{"compound": "tetragonal YbRuIrGe2", "space_group": "#119", "method": "DFT-r2SCAN", "electronic density of states N(EF) with SO coupling [per eV per atom]": 1.30}
{"compound": "hexagonal YHf2Cu6", "space_group": "#191", "method": "DFT-r2SCAN", "electronic density of states N(EF) with SO coupling [per eV per atom]": 0.60, "cohesive energy Ec including the spin-orbit interaction [eV atom⁻¹]": 4.51}
{"compound": "monoclinic YPd3Au9", "space_group": "#12", "method": "DFT-r2SCAN", "electronic density of states N(EF) with SO coupling [per eV per atom]": 0.31}
{"compound": "tetragonal PuIr4B4", "space_group": "#86", "method": "DFT-r2SCAN", "electronic density of states N(EF) with SO coupling [per eV per atom]": 0.37}
{"compound": "tetragonal RhCu4Au3", "space_group": "#139", "method": "DFT-r2SCAN", "electronic density of states N(EF) with SO coupling [per eV per atom]": 0.34}
{"compound": "monoclinic NaNiUS4", "space_group": "#11", "method": "DFT-r2SCAN", "electronic density of states N(EF) with SO coupling [per eV per atom]": 0.48}
{"compound": "orthorhombic AuIn", "space_group": "#63", "method": "DFT-r2SCAN", "electronic density of states N(EF) with SO coupling [per eV per atom]": 0.28}
{"compound": "Cs4Hg3Br10", "space_group": "I4/mmm", "method": "r2SCAN+rVV10", "electronic density of states N(EF) with SO coupling [per eV per atom]": 0.10}
{"compound": "orthorhombic TaNb15", "space_group": "#65", "method": "DFT-r2SCAN", "electronic density of states N(EF) with SO coupling [per eV per atom]": 1.37, "cohesive energy Ec including the spin-orbit interaction [eV atom⁻¹]": 6.43}
{"compound": "rhombohedral ZnSb2Te", "space_group": "#160", "method": "r2SCAN+rVV10", "electronic density of states N(EF) with SO coupling [per eV per atom]": 0.008}
{"compound": "tetragonal Co2ZnSn", "space_group": "#123", "method": "DFT-r2SCAN", "electronic density of states N(EF) with SO coupling [per eV per atom]": 0.26}
{"compound": "tetragonal FeNiPt2", "space_group": "#123", "method": "DFT-r2SCAN", "electronic density of states N(EF) with SO coupling [per eV per atom]": 0.97, "cohesive energy Ec including the spin-orbit interaction [eV atom⁻¹]": 5.09}
{"compound": "orthorhombic Ta6Mn5Ir", "space_group": "#71", "method": "DFT-r2SCAN", "electronic density of states N(EF) with SO coupling [per eV per atom]": 0.36, "cohesive energy Ec including the spin-orbit interaction [eV atom⁻¹]": 5.83}
{"compound": "orthorhombic Co3Pt2Ga8", "space_group": "#65", "method": "DFT-r2SCAN", "electronic density of states N(EF) with SO coupling [per eV per atom]": 0.30}
{"compound": "orthorhombic Hf2Ti3Zn3", "space_group": "#47", "method": "DFT-r2SCAN", "electronic density of states N(EF) with SO coupling [per eV per atom]": 0.62, "cohesive energy Ec including the spin-orbit interaction [eV atom⁻¹]": 3.95}
{"compound": "tetragonal NiRh4IrGa2", "space_group": "#123", "method": "DFT-r2SCAN", "electronic density of states N(EF) with SO coupling [per eV per atom]": 0.58}
{"compound": "hexagonal MnGaAm3S7", "space_group": "#173", "method": "DFT-r2SCAN", "electronic density of states N(EF) with SO coupling [per eV per atom]": 0.77}
{"compound": "orthorhombic CaPtCd2", "space_group": "#62", "method": "DFT-r2SCAN", "electronic density of states N(EF) with SO coupling [per eV per atom]": 0.45}
{"compound": "orthorhombic Ca3Ag4Au4", "space_group": "#71", "method": "DFT-r2SCAN", "electronic density of states N(EF) with SO coupling [per eV per atom]": 0.35}
{"compound": "monoclinic Ag5Au2Ga2", "space_group": "#12", "method": "DFT-r2SCAN", "electronic density of states N(EF) with SO coupling [per eV per atom]": 0.29}
{"compound": "monoclinic La4Pd5Au2", "space_group": "#10", "method": "DFT-r2SCAN", "electronic density of states N(EF) with SO coupling [per eV per atom]": 0.41}
{"compound": "Ni3Sn5Sb", "space_group": "P2/m", "method": "DFT-r2SCAN", "electronic density of states N(EF) with SO coupling [per eV per atom]": 0.42}
{"compound": "orthorhombic La3Ir2Pd2Ge4", "space_group": "#71", "method": "DFT-r2SCAN", "electronic density of states N(EF) with SO coupling [per eV per atom]": 0.57}
{"compound": "orthorhombic CaYPt2In4", "space_group": "#38", "method": "DFT-r2SCAN", "electronic density of states N(EF) with SO coupling [per eV per atom]": 0.42}
{"compound": "orthorhombic NiRhIr", "space_group": "#44", "method": "DFT-r2SCAN", "electronic density of states N(EF) with SO coupling [per eV per atom]": 1.28, "cohesive energy Ec including the spin-orbit interaction [eV atom⁻¹]": 5.40}
{"compound": "tetragonal Zr2RhPt9", "space_group": "#123", "method": "DFT-r2SCAN", "electronic density of states N(EF) with SO coupling [per eV per atom]": 0.76, "cohesive energy Ec including the spin-orbit interaction [eV atom⁻¹]": 5.93}
{"compound": "PdAu2Al6", "space_group": "Immm", "method": "DFT-r2SCAN", "electronic density of states N(EF) with SO coupling [per eV per atom]": 0.32}
{"compound": "tetragonal HfPdIn5", "space_group": "#123", "method": "DFT-r2SCAN", "electronic density of states N(EF) with SO coupling [per eV per atom]": 0.34}
{"compound": "Ti5Sn2As2", "space_group": "Cmce", "method": "DFT-r2SCAN", "electronic density of states N(EF) with SO coupling [per eV per atom]": 0.41}
{"compound": "tetragonal Hf2FeIr2CuGa2", "space_group": "#115", "method": "DFT-r2SCAN", "electronic density of states N(EF) with SO coupling [per eV per atom]": 0.49}
{"compound": "orthorhombic Sr2Zn5Sn", "space_group": "#63", "method": "DFT-r2SCAN", "electronic density of states N(EF) with SO coupling [per eV per atom]": 0.61}
{"compound": "rhombohedral CaLa3Pt3", "space_group": "#148", "method": "DFT-r2SCAN", "electronic density of states N(EF) with SO coupling [per eV per atom]": 0.68, "cohesive energy Ec including the spin-orbit interaction [eV atom⁻¹]": 5.19}